Calculated properties

| compound | case | method | remark | shortest bond length Hf-O [Å] | longest bond length Hf-O [Å] | shortest bond length Hf-O (to the adsorbate) [Å] | longest bond length Hf-O (to the adsorbate) [Å] |
|---|---|---|---|---|---|---|---|
| bare, unpassivated (001) surface of the monoclinic polymorph of HfO2 | surface Hf atom (bonded to 4 O, and to 2 O of the adsorbate; 0.8 Å below the adsorbate-free surface's top heavy atom) beside reacted H2O2 (split into HO2 (on Hf) and H (on O)), surface coverage 0.95 nm⁻² | r2SCAN+rVV10 | the surface is metastable, as it has a lower form; other products may be lower | 1.94 | 2.19 | 2.09 | 2.23 |